Simulation summary

According to PET-OMat-S (machine-learned potential), a neutral Ti-on-Mo antisite in Mo2NbTi (C2/m, No. 12) (32-atom cell, from the pure elements) has a formation energy of 0.10 eV.
According to DFT (PBEsol), a neutral S vacancy defect (next to 1 Hf and 2 Zr) in a sheet of HfS6Zr2 (27-atom cell, from the pure elements) has a formation energy of 3.05 eV.
At the DFT (r2SCAN) level, a neutral O interstitial in Se (P3121) (27-atom cell, from the pure elements) (remark: doubtful: it includes the strain energy of another functional's geometry) shows a formation energy of 0.45 eV.
At the DFT (r2SCAN) level, a neutral Hf vacancy defect in Hf2Pd (I4/mmm, No. 139) (27-atom cell, Hf-rich) shows a formation energy of 3.59 eV.
At the DFT (LDA) level, a neutral Si-on-Ge antisite (site 1 of 3) in Ge6Si5Ta (P-4m2, No. 115) (24-atom cell, from the pure elements) (remark: doubtful: it includes the strain energy of another functional's geometry) shows a formation energy of -0.02 eV.
At the DFT (PBEsol) level, a neutral Ag vacancy defect in AgAuMg6 (P4/mmm, No. 123) (32-atom cell, from the pure elements) shows a formation energy of 1.17 eV.
According to WC, a neutral In vacancy (site 3 of 3) in In6P3As2Sb (P-4m2) (24-atom cell, from the pure elements) (remark: doubtful: it includes the strain energy of another functional's geometry) has a formation energy of 3.50 eV.
According to DFT (PBEsol), a neutral Sn-on-Nb antisite in A15 Nb3Sn (Pm-3n) (32-atom cell, Sn-rich) has a formation energy of -0.08 eV.